Computed values

Hf<sub>4</sub>S<sub>3</sub>Se<sub>4</sub>Te (space group P3m1); DFT-LDA (remark: doubtful: it includes the strain energy of another functional's geometry); formation energy per atom: -1.45 eV atom⁻¹
Mg<sub>2</sub>Cu (space group Fddd), neutral Cu-on-Mg antisite defect (site 2 of 2), 36-atom supercell; BLYP; average DOS within approximately ±0.4 eV of the Fermi level: 0.320 states/eV per atom
TaCo (space group Cmcm), (110) surface, 4.2 Å film; HSE; workfunction: 4.04 eV
KScTi<sub>2</sub>O<sub>6</sub> (space group C2/c), (001)-oriented surface, film thickness 8.8 Å; WC; electron affinity χ: 2.32 eV
Hf<sub>2</sub>ZrAl (space group P4/mmm), neutral missing Zr atom, 32-atom supercell; GGA-PBEsol; average DOS within approximately ±0.4 eV of the Fermi level: 0.817 states/eV per atom
CoAu<sub>2</sub>AgIn (space group P3m1), (11-20)-oriented surface, film thickness 4.3 Å; HSE; net magnetization: 0.38 Bohr magnetons per atom
SbSeCl (space group P2<sub>1</sub>/m), neutral Se-on-Sb antisite defect, 24-atom supercell; rVV10; average outward displacement of the defect's nearest neighbors: 0.026 angstrom; largest displacement of a host atom: 0.362 angstrom
rocksalt InAs (space group Fm-3m), Ir at the In position, 1 in every 16 substituted; GGA-PBEsol (remark: doubtful); substitution energy: -0.34 eV
Sc<sub>3</sub>Ag<sub>2</sub>Ga<sub>4</sub> (space group C2/m), (001)-oriented surface, film thickness 14.5 Å; GGA-PBEsol; workfunction: 4.07 eV
Ag2MnCr2S6 (space group C2/m), (010) surface, 15.4 Å film; HISS; largest on-site spin moment: 3.682 μ_B
MgHg5SeTe5 (space group P1), Sb substituting for Te (site 2 of 5), 1 in 15; r2SCAN+D3(BJ); substitution energy: 1.05 eV
Nb<sub>4</sub>O<sub>5</sub> (space group P4<sub>2</sub>/nmc), N at the O position (site 1 of 2), with 10% nitrogen; GGA-PBEsol; average DOS within approximately ±0.4 eV of the Fermi level: 0.356 states/eV per atom
NaGeSb (space group P63mc), Sn substituting for Sb, 1 in 8; HSE (remark: doubtful); net magnetic moment of the simulation cell (spin only): 0.500 μ_B; largest on-site spin moment: 0.051 μ_B
Cu<sub>3</sub>ZnAl<sub>2</sub> (space group Imma), (001)-oriented surface, film thickness 12.5 Å; HSE; calculated band gap: 0.00 eV
Pb<sub>3</sub>S<sub>2</sub>Br<sub>2</sub>, (001)-oriented film, ≈8-Å-thick layer, indices in the ordered crystal's lattice basis; r²SCAN; electron affinity χ: 3.52 eV
CsLiI<sub>2</sub> (space group P4/nmm), (001)-oriented surface, film thickness 10.5 Å; HSE; calculated smallest direct gap: 4.890 eV
W4C3Si (space group P63/mmc); r²SCAN; a-axis lattice constant: 3.084 angstrom; unit-cell parameter c: 22.50 angstrom
Nb<sub>2</sub>Sn<sub>3</sub> (space group Cmce), (010)-oriented surface, film thickness 10.1 Å; r²SCAN; surface formation energy: 1.04 J m-2
CuSn<sub>4</sub> (space group P4/nbm), (100)-oriented surface, film thickness 6.3 Å; DFT-LDA (remark: doubtful); average DOS within approximately ±0.2 eV of the Fermi level: 0.371 states/eV per atom
Ni<sub>2</sub>B (space group I4/mcm), Be at the Ni position, 1 in every 16 substituted; HSE03; average DOS within approximately ±0.4 eV of the Fermi level: 0.386 states/eV per atom
LaAg (space group Pnma); rMS-RPBEl; average DOS within approximately ±0.4 eV of the Fermi level: 0.950 states/eV per atom
RhPdZnGa (space group F-43m); r²SCAN; V/N: 13.7 A^3/atom
MnAsS<sub>4</sub>, 2D sheet; r²SCAN; workfunction: 5.69 eV
Ca2ZrPt3Ge4 (space group P-4m2), neutral Pt vacancy (5-fold site), 30-atom cell, from the pure elements; HSE (remark: doubtful: it includes the strain energy of another functional's geometry); E<sub>f</sub>: 2.17 eV